Relaxed structures from a DFT study of the solute Ru on the (111) surface of Ir (Fm-3m); unreconstructed, with the B step (close-packed, with a triangular microfacet), on the vicinal (332) surface with terraces 12.5 Å wide, one Ru per 8.1 Å of step

They can include metastable forms, forms that only their symmetry keeps from distorting, and reference structures, such as a clean host or a free molecule. Many lattices were held, and may come from another functional.

A slab (80 Ir and 1 Ru atoms), relaxed in PBEsol with the first 39 atoms held:
81
Lattice="8.1361 0 0 0 12.7206 0 0 0 24.6" pbc="T T F"
Ir 1.356 8.095 5.485
Ir 4.068 8.095 5.485
Ir 6.78 8.095 5.485
Ir 0 10.408 5.894
Ir 2.712 10.408 5.894
Ir 5.424 10.408 5.894
Ir 1.356 0 6.303
Ir 4.068 0 6.303
Ir 6.78 0 6.303
Ir 0 2.313 6.711
Ir 2.712 2.313 6.711
Ir 5.424 2.313 6.711
Ir 1.356 4.626 7.12
Ir 4.068 4.626 7.12
Ir 6.78 4.626 7.12
Ir 0 6.939 7.529
Ir 2.712 6.939 7.529
Ir 5.424 6.939 7.529
Ir 1.356 9.251 7.938
Ir 4.068 9.251 7.938
Ir 6.78 9.251 7.938
Ir 0 11.564 8.347
Ir 2.712 11.564 8.347
Ir 5.424 11.564 8.347
Ir 1.356 1.156 8.756
Ir 4.068 1.156 8.756
Ir 6.78 1.156 8.756
Ir 0 3.469 9.165
Ir 2.712 3.469 9.165
Ir 5.424 3.469 9.165
Ir 1.356 5.782 9.573
Ir 4.068 5.782 9.573
Ir 6.78 5.782 9.573
Ir 0 8.095 9.982
Ir 2.712 8.095 9.982
Ir 5.424 8.095 9.982
Ir 1.356 10.408 10.391
Ir 4.068 10.408 10.391
Ir 6.78 10.408 10.391
Ir 0 12.713 10.781
Ir 2.715 12.717 10.774
Ir 5.421 12.717 10.774
Ir 1.356 2.313 11.201
Ir 4.068 2.315 11.201
Ir 6.781 2.313 11.201
Ir 0 4.612 11.624
Ir 2.712 4.614 11.624
Ir 5.424 4.614 11.624
Ir 1.355 6.904 12.026
Ir 4.068 6.904 12.029
Ir 6.781 6.904 12.026
Ir 0 9.24 12.432
Ir 2.713 9.235 12.419
Ir 5.423 9.235 12.419
Ir 1.35 11.546 12.844
Ir 6.786 11.546 12.844
Ir 4.068 11.554 12.823
Ir 0 1.124 13.21
Ir 2.713 1.122 13.206
Ir 5.423 1.122 13.206
Ir 1.355 3.446 13.622
Ir 4.068 3.446 13.621
Ir 6.781 3.446 13.622
Ir 2.714 5.824 14.149
Ir 5.422 5.824 14.149
Ir 0 5.83 14.151
Ir 1.354 8.126 14.423
Ir 4.068 8.123 14.428
Ir 6.782 8.126 14.423
Ru 0 10.406 14.793
Ir 2.702 10.4 14.823
Ir 5.434 10.4 14.823
Ir 1.354 12.713 15.223
Ir 4.068 12.711 15.226
Ir 6.783 12.713 15.223
Ir 0 2.266 15.624
Ir 2.713 2.27 15.623
Ir 5.423 2.27 15.623
Ir 1.355 4.493 15.98
Ir 4.068 4.489 15.982
Ir 6.781 4.493 15.98

A slab (80 Ir and 1 Ru atoms), relaxed in PBEsol with the first 39 atoms held:
81
Lattice="8.1361 0 0 0 12.7206 0 0 0 24.6" pbc="T T F"
Ir 1.356 8.095 5.485
Ir 4.068 8.095 5.485
Ir 6.78 8.095 5.485
Ir 0 10.408 5.894
Ir 2.712 10.408 5.894
Ir 5.424 10.408 5.894
Ir 1.356 0 6.303
Ir 4.068 0 6.303
Ir 6.78 0 6.303
Ir 0 2.313 6.711
Ir 2.712 2.313 6.711
Ir 5.424 2.313 6.711
Ir 1.356 4.626 7.12
Ir 4.068 4.626 7.12
Ir 6.78 4.626 7.12
Ir 0 6.939 7.529
Ir 2.712 6.939 7.529
Ir 5.424 6.939 7.529
Ir 1.356 9.251 7.938
Ir 4.068 9.251 7.938
Ir 6.78 9.251 7.938
Ir 0 11.564 8.347
Ir 2.712 11.564 8.347
Ir 5.424 11.564 8.347
Ir 1.356 1.156 8.756
Ir 4.068 1.156 8.756
Ir 6.78 1.156 8.756
Ir 0 3.469 9.165
Ir 2.712 3.469 9.165
Ir 5.424 3.469 9.165
Ir 1.356 5.782 9.573
Ir 4.068 5.782 9.573
Ir 6.78 5.782 9.573
Ir 0 8.095 9.982
Ir 2.712 8.095 9.982
Ir 5.424 8.095 9.982
Ir 1.356 10.408 10.391
Ir 4.068 10.408 10.391
Ir 6.78 10.408 10.391
Ir 0 12.717 10.779
Ir 2.712 12.716 10.779
Ir 5.424 12.716 10.779
Ir 1.355 2.317 11.202
Ir 4.068 2.316 11.202
Ir 6.781 2.317 11.202
Ir 0 4.621 11.637
Ir 2.713 4.614 11.625
Ir 5.423 4.614 11.625
Ir 1.352 6.9 12.035
Ir 4.068 6.904 12.03
Ir 6.785 6.9 12.035
Ir 0 9.235 12.418
Ir 2.712 9.234 12.419
Ir 5.424 9.234 12.419
Ir 1.356 11.553 12.827
Ir 4.068 11.55 12.825
Ir 6.78 11.553 12.827
Ir 0 1.126 13.207
Ir 2.713 1.121 13.207
Ir 5.423 1.121 13.207
Ir 4.068 3.447 13.621
Ir 1.353 3.453 13.625
Ir 6.783 3.453 13.625
Ru 0 5.808 14.124
Ir 2.698 5.828 14.148
Ir 5.438 5.828 14.148
Ir 1.345 8.109 14.422
Ir 4.068 8.116 14.425
Ir 6.791 8.109 14.422
Ir 0 10.4 14.821
Ir 2.715 10.405 14.824
Ir 5.421 10.405 14.824
Ir 1.354 12.719 15.226
Ir 4.068 12.713 15.225
Ir 6.782 12.719 15.226
Ir 0 2.273 15.623
Ir 2.716 2.275 15.62
Ir 5.42 2.275 15.62
Ir 1.342 4.507 15.973
Ir 4.068 4.502 15.975
Ir 6.794 4.507 15.973

A slab (80 Ir and 1 Ru atoms), relaxed in PBEsol with the first 39 atoms held:
81
Lattice="8.1361 0 0 0 12.7206 0 0 0 24.6" pbc="T T F"
Ir 1.356 8.095 5.485
Ir 4.068 8.095 5.485
Ir 6.78 8.095 5.485
Ir 0 10.408 5.894
Ir 2.712 10.408 5.894
Ir 5.424 10.408 5.894
Ir 1.356 0 6.303
Ir 4.068 0 6.303
Ir 6.78 0 6.303
Ir 0 2.313 6.711
Ir 2.712 2.313 6.711
Ir 5.424 2.313 6.711
Ir 1.356 4.626 7.12
Ir 4.068 4.626 7.12
Ir 6.78 4.626 7.12
Ir 0 6.939 7.529
Ir 2.712 6.939 7.529
Ir 5.424 6.939 7.529
Ir 1.356 9.251 7.938
Ir 4.068 9.251 7.938
Ir 6.78 9.251 7.938
Ir 0 11.564 8.347
Ir 2.712 11.564 8.347
Ir 5.424 11.564 8.347
Ir 1.356 1.156 8.756
Ir 4.068 1.156 8.756
Ir 6.78 1.156 8.756
Ir 0 3.469 9.165
Ir 2.712 3.469 9.165
Ir 5.424 3.469 9.165
Ir 1.356 5.782 9.573
Ir 4.068 5.782 9.573
Ir 6.78 5.782 9.573
Ir 0 8.095 9.982
Ir 2.712 8.095 9.982
Ir 5.424 8.095 9.982
Ir 1.356 10.408 10.391
Ir 4.068 10.408 10.391
Ir 6.78 10.408 10.391
Ir 0 12.716 10.779
Ir 2.712 12.716 10.779
Ir 5.424 12.715 10.779
Ir 1.356 2.31 11.193
Ir 4.067 2.315 11.203
Ir 6.781 2.315 11.203
Ir 0.002 4.611 11.625
Ir 2.71 4.611 11.625
Ir 5.424 4.613 11.624
Ir 1.356 6.902 12.031
Ir 4.068 6.905 12.025
Ir 6.78 6.905 12.025
Ir 0 9.235 12.417
Ir 2.712 9.235 12.417
Ir 5.424 9.235 12.419
Ir 1.356 11.556 12.828
Ir 4.066 11.554 12.826
Ir 6.782 11.554 12.826
Ir 0.001 1.128 13.208
Ir 2.711 1.128 13.208
Ir 5.424 1.125 13.209
Ir 4.069 3.448 13.623
Ir 6.779 3.448 13.623
Ir 1.356 3.459 13.645
Ir 5.424 5.832 14.148
Ir 0.007 5.818 14.164
Ir 2.705 5.818 14.164
Ir 1.356 8.118 14.428
Ir 4.067 8.119 14.425
Ir 6.781 8.119 14.425
Ir 0.002 10.403 14.822
Ir 2.71 10.403 14.822
Ir 5.424 10.407 14.824
Ir 1.356 0.002 15.227
Ir 4.072 12.711 15.225
Ir 6.777 12.711 15.225
Ir 0.008 2.288 15.621
Ir 2.704 2.288 15.621
Ir 5.424 2.266 15.625
Ru 1.356 4.494 15.97
Ir 4.072 4.492 15.981
Ir 6.776 4.492 15.981

A slab (81 Ir and 1 Ru atoms, net moment 1.1 μB), relaxed in PBEsol with the first 39 atoms held:
82
Lattice="8.1361 0 0 0 12.7206 0 0 0 24.6" pbc="T T F"
Ir 1.356 8.095 5.485
Ir 4.068 8.095 5.485
Ir 6.78 8.095 5.485
Ir 0 10.408 5.894
Ir 2.712 10.408 5.894
Ir 5.424 10.408 5.894
Ir 1.356 0 6.303
Ir 4.068 0 6.303
Ir 6.78 0 6.303
Ir 0 2.313 6.711
Ir 2.712 2.313 6.711
Ir 5.424 2.313 6.711
Ir 1.356 4.626 7.12
Ir 4.068 4.626 7.12
Ir 6.78 4.626 7.12
Ir 0 6.939 7.529
Ir 2.712 6.939 7.529
Ir 5.424 6.939 7.529
Ir 1.356 9.251 7.938
Ir 4.068 9.251 7.938
Ir 6.78 9.251 7.938
Ir 0 11.564 8.347
Ir 2.712 11.564 8.347
Ir 5.424 11.564 8.347
Ir 1.356 1.156 8.756
Ir 4.068 1.156 8.756
Ir 6.78 1.156 8.756
Ir 0 3.469 9.165
Ir 2.712 3.469 9.165
Ir 5.424 3.469 9.165
Ir 1.356 5.782 9.573
Ir 4.068 5.782 9.573
Ir 6.78 5.782 9.573
Ir 0 8.095 9.982
Ir 2.712 8.095 9.982
Ir 5.424 8.095 9.982
Ir 1.356 10.408 10.391
Ir 4.068 10.408 10.391
Ir 6.78 10.408 10.391
Ir 2.712 12.71 10.782
Ir 5.427 12.71 10.783
Ir 8.133 12.71 10.783
Ir 1.358 2.306 11.19
Ir 4.066 2.306 11.19
Ir 6.78 2.309 11.199
Ir 2.712 4.603 11.611
Ir 5.428 4.609 11.619
Ir 8.132 4.609 11.619
Ir 1.356 6.909 12.021
Ir 4.068 6.909 12.021
Ir 6.78 6.908 12.02
Ir 0.009 9.227 12.427
Ir 2.712 9.23 12.435
Ir 5.415 9.227 12.427
Ir 6.78 11.543 12.831
Ir 1.357 11.551 12.833
Ir 4.067 11.551 12.833
Ir 0.001 1.13 13.22
Ir 2.712 1.126 13.217
Ir 5.423 1.13 13.22
Ir 1.352 3.439 13.609
Ir 4.072 3.439 13.609
Ir 6.78 3.442 13.62
Ir 2.712 5.782 14.049
Ir 5.45 5.824 14.112
Ir 8.11 5.824 14.112
Ir 6.78 8.121 14.423
Ir 1.365 8.102 14.504
Ir 4.059 8.102 14.504
Ir 0.004 10.404 14.827
Ir 2.712 10.42 14.844
Ir 5.42 10.404 14.827
Ir 1.356 0.019 15.236
Ir 4.068 0.019 15.236
Ir 6.78 12.694 15.231
Ir 0.001 2.296 15.625
Ir 2.712 2.316 15.623
Ir 5.423 2.296 15.625
Ir 6.78 4.515 15.974
Ir 1.346 4.606 15.989
Ir 4.078 4.606 15.989
Ru 2.712 6.737 16.362

A slab (81 Ir and 1 Ru atoms), relaxed in PBEsol with the first 39 atoms held:
82
Lattice="8.1361 0 0 0 12.7206 0 0 0 24.6" pbc="T T F"
Ir 1.356 8.095 5.485
Ir 4.068 8.095 5.485
Ir 6.78 8.095 5.485
Ir 0 10.408 5.894
Ir 2.712 10.408 5.894
Ir 5.424 10.408 5.894
Ir 1.356 0 6.303
Ir 4.068 0 6.303
Ir 6.78 0 6.303
Ir 0 2.313 6.711
Ir 2.712 2.313 6.711
Ir 5.424 2.313 6.711
Ir 1.356 4.626 7.12
Ir 4.068 4.626 7.12
Ir 6.78 4.626 7.12
Ir 0 6.939 7.529
Ir 2.712 6.939 7.529
Ir 5.424 6.939 7.529
Ir 1.356 9.251 7.938
Ir 4.068 9.251 7.938
Ir 6.78 9.251 7.938
Ir 0 11.564 8.347
Ir 2.712 11.564 8.347
Ir 5.424 11.564 8.347
Ir 1.356 1.156 8.756
Ir 4.068 1.156 8.756
Ir 6.78 1.156 8.756
Ir 0 3.469 9.165
Ir 2.712 3.469 9.165
Ir 5.424 3.469 9.165
Ir 1.356 5.782 9.573
Ir 4.068 5.782 9.573
Ir 6.78 5.782 9.573
Ir 0 8.095 9.982
Ir 2.712 8.095 9.982
Ir 5.424 8.095 9.982
Ir 1.356 10.408 10.391
Ir 4.068 10.408 10.391
Ir 6.78 10.408 10.391
Ir 5.424 0.004 10.767
Ir 2.714 12.713 10.788
Ir 8.134 12.713 10.788
Ir 1.356 2.312 11.196
Ir 4.073 2.32 11.198
Ir 6.775 2.32 11.198
Ir 0.002 4.609 11.618
Ir 2.71 4.609 11.618
Ir 5.424 4.61 11.62
Ir 1.356 6.91 12.026
Ir 4.069 6.901 12.02
Ir 6.779 6.901 12.02
Ir 0.005 9.242 12.422
Ir 2.707 9.242 12.422
Ir 5.424 9.237 12.411
Ir 4.062 11.552 12.829
Ir 6.786 11.552 12.829
Ir 1.356 11.548 12.864
Ir 0.006 1.123 13.212
Ir 2.706 1.123 13.212
Ir 5.424 1.12 13.202
Ir 1.356 3.449 13.614
Ir 4.067 3.448 13.616
Ir 6.781 3.448 13.616
Ir 2.719 5.816 14.135
Ir 5.424 5.822 14.13
Ir 8.129 5.816 14.135
Ir 1.356 8.097 14.424
Ir 4.064 8.09 14.417
Ir 6.784 8.09 14.417
Ir 5.424 10.403 14.831
Ir 2.841 10.326 14.874
Ir 8.007 10.326 14.874
Ir 4.081 0.014 15.23
Ir 6.767 0.014 15.23
Ir 1.356 0.128 15.315
Ir 2.728 2.298 15.628
Ir 5.424 2.292 15.623
Ir 8.12 2.298 15.628
Ir 1.356 4.518 15.973
Ir 4.066 4.513 15.983
Ir 6.782 4.513 15.983
Ru 1.356 10.88 16.647

A slab (81 Ir and 1 Ru atoms, net moment 1.4 μB), relaxed in PBEsol with the first 39 atoms held:
82
Lattice="8.1361 0 0 0 12.7206 0 0 0 24.6" pbc="T T F"
Ir 1.356 8.095 5.485
Ir 4.068 8.095 5.485
Ir 6.78 8.095 5.485
Ir 0 10.408 5.894
Ir 2.712 10.408 5.894
Ir 5.424 10.408 5.894
Ir 1.356 0 6.303
Ir 4.068 0 6.303
Ir 6.78 0 6.303
Ir 0 2.313 6.711
Ir 2.712 2.313 6.711
Ir 5.424 2.313 6.711
Ir 1.356 4.626 7.12
Ir 4.068 4.626 7.12
Ir 6.78 4.626 7.12
Ir 0 6.939 7.529
Ir 2.712 6.939 7.529
Ir 5.424 6.939 7.529
Ir 1.356 9.251 7.938
Ir 4.068 9.251 7.938
Ir 6.78 9.251 7.938
Ir 0 11.564 8.347
Ir 2.712 11.564 8.347
Ir 5.424 11.564 8.347
Ir 1.356 1.156 8.756
Ir 4.068 1.156 8.756
Ir 6.78 1.156 8.756
Ir 0 3.469 9.165
Ir 2.712 3.469 9.165
Ir 5.424 3.469 9.165
Ir 1.356 5.782 9.573
Ir 4.068 5.782 9.573
Ir 6.78 5.782 9.573
Ir 0 8.095 9.982
Ir 2.712 8.095 9.982
Ir 5.424 8.095 9.982
Ir 1.356 10.408 10.391
Ir 4.068 10.408 10.391
Ir 6.78 10.408 10.391
Ir 2.714 -0.001 10.786
Ir 5.422 -0.001 10.786
Ir 0 12.714 10.783
Ir 1.36 2.31 11.206
Ir 4.068 2.34 11.171
Ir 6.776 2.31 11.206
Ir 0 4.609 11.619
Ir 2.71 4.612 11.624
Ir 5.426 4.612 11.624
Ir 1.357 6.902 12.023
Ir 4.068 6.901 12.021
Ir 6.779 6.902 12.023
Ir 0 9.241 12.417
Ir 2.71 9.239 12.418
Ir 5.426 9.239 12.418
Ir 4.068 11.55 12.831
Ir 1.343 11.557 12.843
Ir 6.793 11.557 12.843
Ir 0 1.108 13.224
Ir 2.711 1.123 13.201
Ir 5.425 1.123 13.201
Ir 1.353 3.443 13.621
Ir 4.068 3.446 13.608
Ir 6.783 3.443 13.621
Ir 0 5.813 14.128
Ir 2.717 5.828 14.145
Ir 5.419 5.828 14.145
Ir 1.354 8.11 14.415
Ir 4.068 8.105 14.421
Ir 6.782 8.11 14.415
Ir 2.727 10.385 14.824
Ir 5.409 10.385 14.824
Ir 0 10.28 14.915
Ir 4.068 0.013 15.218
Ir 1.458 0.029 15.336
Ir 6.678 0.029 15.336
Ir 0 2.293 15.63
Ir 2.716 2.29 15.612
Ir 5.42 2.29 15.612
Ir 1.356 4.507 15.977
Ir 4.068 4.508 15.984
Ir 6.78 4.507 15.977
Ru 0 11.65 16.88
